First-principles data

Compound & Space group & Method & Conduction-band effective mass [mₑ] \\
\hline
Na1 Sb1 Sn3 Te5 & R3m, #160 & r²SCAN+rVV10 & 0.26 \\
As6 K3 Pa1 U2 & C2/m, #12 & r²SCAN+rVV10 & 16.00 \\
F7 Mn2 Rb3 & I4/mmm, #139 & r²SCAN+U & 0.51 \\
C$_{12}$H$_{9}$Br$_{2}$IN$_{2}$Zn & P$\bar{1}$, #2 & r²SCAN+rVV10 & 5.50 \\
N4 Sr1 W1 Zn2 & I$\bar{4}$2m, #121 & r²SCAN & 0.72 \\
C$_{13}$H$_{8}$Br$_{2}$ClN$_{3}$O$_{2}$ & P$\bar{1}$, #2 & r²SCAN+rVV10 & 5.10 \\
Na2 Pb3 Se6 Th1 & C2/m, #12 & r²SCAN+rVV10 & 0.33 \\
C1 Na1 Ni1 O7 S1 & P2$_{1}$, #4 & r²SCAN+U & 29.00 \\
Ag2 S1 Te1 & P1, #1 & r²SCAN+rVV10 & 0.38 \\
Cs3Mn3V4O16 & P-1 & r²SCAN+U & 9.80 \\
Be2 Ho2 O7 Si1 & P$\bar{4}$2$_{1}$m, #113 & r²SCAN & 0.61 \\
HgInZrI6 & P312 & r²SCAN+rVV10 & 4.50 \\
Na2PuTe3 & C2/m & r²SCAN+rVV10 & 10.00 \\
F1 O10 Rb2 Sc1 Si4 & I4/m, #87 & r²SCAN & 0.52 \\
C10H11NTe & P-1 & r²SCAN+rVV10 & 3.90 \\
Cl6 Ge1 Rb2 Sr1 & P2$_{1}$/c, #14 & r²SCAN+rVV10 & 1.10 \\